[GGA-PBE] A-type Y2O3 (space group P-3m1), (11-20) surface, 7.3 Å film: calculated min. direct gap = 2.865 eV [lab value: bulk Y2O3 (Ia-3): band gap 5.7 eV]
[GGA-PBEsol] MgCdSn2O6 (space group R3), neutral Mg vacancy, 40-atom cell: M_tot per cell = 2 Bohr magnetons, largest on-site spin moment = 0.137 Bohr magnetons
[GGA-PBEsol] ordered Sn0.2Si0.8C (space group P3m1): cell parameter a = 3.174 Å, cell length c = 13.06 Å
[GGA-PBEsol] Bi2 Mn1 Te4, neutral Bi antisite on the Mn site (BiMn) in a sheet, 28-atom host supercell (remark: doubtful: the moment doesn't fit the electron count, so bands are partly filled on this k-mesh): M_tot per cell = 15.31 Bohr magnetons, largest on-site spin moment = 3.991 Bohr magnetons
[GGA-PBEsol] CoPtNi (space group P3m1), (11-20) surface, 3.9 Å film: surface energy σ = 2.4 J m-2
[MS2] Hf1 S4 Sn1 (space group Imma), (110) facet, thickness t = 10.4 Å: electron affinity χ = 5.0 eV
[GGA-PBEsol] ordered Ti2Sn0.5Ge0.5O6 (space group C222): E_form = -2.5 eV per atom
[r²SCAN] As1 Ga2 N1 (space group P3m1), (11-20) facet, thickness t = 3.6 Å: ionization potential (IP) = 5.5 eV
[r²SCAN] As2 Fe2 Sr1 (space group I4/mmm), (100) facet, thickness t = 7.9 Å (remark: doubtful): work function = 4.0 eV
[GGA-PBE] Ca3 Hg2 (space group P4/mbm), (100) facet, thickness t = 16.7 Å: electronic DOS in a window of about ±0.2 eV centered on the Fermi energy = 0.711 states/eV per atom
[HSE] Cd2MgZnTe4 (space group I-4), Au substituting for Cd (site 2 of 2), 1 in 8: calculated widest band gap in the vicinity of the Fermi level = 1.355 eV, calculated E_gap (HOMO-LUMO) = 0.159 eV, largest on-site spin moment = 0.146 Bohr magnetons
[r²SCAN] ScGaAl2N4 (space group Pm): cell parameter a = 5.152 Å, unit-cell parameter b = 3.220 Å, cell length c = 5.597 Å